DFT results

Task: estimate the LAK on r2SCAN geometries result for a Ga atom (bonded to 4 O at 1.82 to 1.86 Å) in reduced-density amorphous InGaZnO4 (ρ = 4.75 g cm⁻³) (pristine structure from quench run 2) (remark: such values missed their lab check; a learned potential made the glass).
Answer: NQCC C_Q for Ga-71 -16.4 MHz